## cubic indium sesquioxide, Mg–Ti complex (Mg_{In}–Ti_{In}), charge +1, spin 1/2, on the In site with 6 O at a mean 2.18 Å and the In site with 6 O at a mean 2.19 Å, about C1 symmetry, nucleus: In with 6 O at 2.15 to 2.32 Å, 3.65 Å from the atom with the most spin
DFT-HSE06 results
remark: a lower, rearranged state exists; the isotropic part lacks core polarization
¹¹⁵In hyperfine A-tensor eigenvalue with the smallest absolute value: -20.3 MHz
A(¹¹⁵In) principal value (second largest in magnitude): -20.5 MHz
largest-magnitude principal value of the ¹¹⁵In hyperfine tensor: -22.8 MHz